Within r2SCAN+rVV10//rev-vdW-DF2, Al adatom overlayer on Ru(10-15) (simulation cell of 1.35 nm² in the surface plane) (remark: not checked against measurements) is found to have an E_f per adsorbate at 0.7 nm⁻² (average, referenced to bulk Al) of -1.97 eV, an E_f per adsorbate at 3.0 nm⁻² (average, referenced to bulk Al) of -1.98 eV, an E_f per adsorbate at 5.9 nm⁻² (average, referenced to bulk Al) of -1.95 eV, an E_f per adsorbate at 11.8 nm⁻² (average, referenced to bulk Al) of -1.64 eV, an E_f per adsorbate at 14.8 nm⁻² (average, referenced to bulk Al) of -1.37 eV and an E_f per adsorbate at 17.7 nm⁻² (average, referenced to bulk Al) of -1.14 eV.
SiH adsorbed on Co(0001) (simulation cell of 0.85 nm² in the surface plane) was studied in optB88-vdW//rev-vdW-DF2 (remark: not checked against measurements), where its E_f per adsorbate at 1.2 nm⁻² (average, referenced to SiH₄(g) and H₂(g)) equals -0.88 eV, its E_f per adsorbate at 9.4 nm⁻² (average, referenced to SiH₄(g) and H₂(g)) equals -1.12 eV, its E_f per adsorbate at 11.8 nm⁻² (average, referenced to SiH₄(g) and H₂(g)) equals -0.92 eV, its E_f per adsorbate at 14.1 nm⁻² (average, referenced to SiH₄(g) and H₂(g)) equals -0.77 eV, its E_f per adsorbate at 15.3 nm⁻² (average, referenced to SiH₄(g) and H₂(g)) equals -0.67 eV and its E_f per adsorbate at 18.8 nm⁻² (average, referenced to SiH₄(g) and H₂(g)) equals 0.01 eV.
Within optB88-vdW//rev-vdW-DF2, B adatom overlayer on Pt(111) (simulation cell of 1.29 nm² in the surface plane) (remark: the surface itself rearranges; lies above a mixture of thinner and denser layers in rev-vdW-DF2; may be far too high, as forms that rebuild the surface were set aside) is found to have an E_f per adsorbate at 11.7 nm⁻² (average, referenced to BH₃(g) and H₂(g)) of -1.27 eV and an E_f per adsorbate at 16.3 nm⁻² (average, referenced to BH₃(g) and H₂(g)) of -1.11 eV.
B adatom overlayer on Ir(211) (simulation cell of 1.09 nm² in the surface plane) was studied in optB88-vdW//rev-vdW-DF2 (remark: at best metastable in rev-vdW-DF2; lies above a mixture of thinner and denser layers in rev-vdW-DF2), where its E_f per adsorbate at 7.3 nm⁻² (average, referenced to BH₃(g) and H₂(g)) equals -1.41 eV.
an adlayer of atomic Br on Sc/Si-terminated ScSi(010) (axes c < a < b) (1.16 nm² cell) was studied in RPBE//rev-vdW-DF2 (remark: not checked against measurements; at best metastable in rev-vdW-DF2; the program warned about an electronic state), where its adlayer formation energy per adsorbate at 9.5/nm², with gas-phase Br₂ as the reference state equals -1.57 eV.
Within r2SCAN+rVV10//rev-vdW-DF2, an adlayer of Cp on Si-terminated NiSi2(111) (1.54 nm² cell) (remark: not checked against measurements; a forced packing, past saturation) is found to have an E_f per adsorbate at 5.9 nm⁻² (average, referenced to CH₄(g) and H₂(g)) of 6.92 eV.
adsorbed layer of N atoms on Si-terminated C54-TiSi₂(111) (simulation cell of 1.36 nm² in the surface plane) was studied in rev-vdW-DF2 (remark: not checked against measurements), where its adlayer formation energy per adsorbate at 0.7/nm², with gas-phase N₂ as the reference state equals -1.24 eV, its adlayer formation energy per adsorbate at 2.2/nm², with gas-phase N₂ as the reference state equals -1.34 eV and its adlayer formation energy per adsorbate at 4.4/nm², with gas-phase N₂ as the reference state equals -1.36 eV.
an adlayer of SiF on Rh(111) (1.01 nm² cell) was studied in r2SCAN+rVV10//rev-vdW-DF2 (remark: at best metastable in rev-vdW-DF2; lies above a mixture of thinner and denser layers in rev-vdW-DF2; the slab's lower magnetic state isn't used), where its coverage-dependent average formation energy per adsorbate, θ = 13.9 nm⁻², relative to HF, SiH₄ and H₂ in the gas phase equals -2.37 eV.
(CH₃)₃CN adsorbed on Mo(110) (simulation cell of 1.75 nm² in the surface plane) was studied in RPBE//rev-vdW-DF2 (remark: not checked against measurements), where its coverage-dependent average formation energy per adsorbate, θ = 0.6 nm⁻², relative to CH₄, NH₃ and H₂ in the gas phase equals 2.53 eV, its coverage-dependent average formation energy per adsorbate, θ = 1.1 nm⁻², relative to CH₄, NH₃ and H₂ in the gas phase equals 2.52 eV, its coverage-dependent average formation energy per adsorbate, θ = 1.7 nm⁻², relative to CH₄, NH₃ and H₂ in the gas phase equals 2.54 eV, its coverage-dependent average formation energy per adsorbate, θ = 2.3 nm⁻², relative to CH₄, NH₃ and H₂ in the gas phase equals 2.55 eV, its coverage-dependent average formation energy per adsorbate, θ = 2.9 nm⁻², relative to CH₄, NH₃ and H₂ in the gas phase equals 2.80 eV and its coverage-dependent average formation energy per adsorbate, θ = 3.4 nm⁻², relative to CH₄, NH₃ and H₂ in the gas phase equals 3.15 eV.
Within optB88-vdW//rev-vdW-DF2, an adlayer of SiH₃ on the Si-terminated (111) surface of CoSi₂ (simulation cell of 1.12 nm² in the surface plane) (remark: not checked against measurements) is found to have an E_f per adsorbate at 6.3 nm⁻² (average, referenced to SiH₄(g) and H₂(g)) of -0.55 eV, an E_f per adsorbate at 7.2 nm⁻² (average, referenced to SiH₄(g) and H₂(g)) of -0.44 eV and an E_f per adsorbate at 8.1 nm⁻² (average, referenced to SiH₄(g) and H₂(g)) of -0.32 eV.
an adlayer of CN on the Al-terminated (100) surface of RuAl (simulation cell of 1.07 nm² in the surface plane) was studied in r2SCAN+rVV10//rev-vdW-DF2 (remark: not checked against measurements; at best metastable in rev-vdW-DF2; may be far too high, as forms that rebuild the surface were set aside), where its coverage-dependent average formation energy per adsorbate, θ = 14.9 nm⁻², relative to CH₄, NH₃ and H₂ in the gas phase equals 3.51 eV.
an adlayer of CH3O on Ni-terminated δ-Ni2Si(100) (axes b < a < c) (1.05 nm² cell) was studied in optB88-vdW//rev-vdW-DF2 (remark: not checked against measurements), where its coverage-dependent average formation energy per adsorbate, θ = 1.0 nm⁻², relative to CH₄, H₂O and H₂ in the gas phase equals 0.23 eV, its coverage-dependent average formation energy per adsorbate, θ = 2.9 nm⁻², relative to CH₄, H₂O and H₂ in the gas phase equals 0.24 eV, its coverage-dependent average formation energy per adsorbate, θ = 3.8 nm⁻², relative to CH₄, H₂O and H₂ in the gas phase equals 0.27 eV, its coverage-dependent average formation energy per adsorbate, θ = 5.7 nm⁻², relative to CH₄, H₂O and H₂ in the gas phase equals 0.38 eV, its coverage-dependent average formation energy per adsorbate, θ = 7.6 nm⁻², relative to CH₄, H₂O and H₂ in the gas phase equals 0.43 eV and its coverage-dependent average formation energy per adsorbate, θ = 10.5 nm⁻², relative to CH₄, H₂O and H₂ in the gas phase equals 0.83 eV.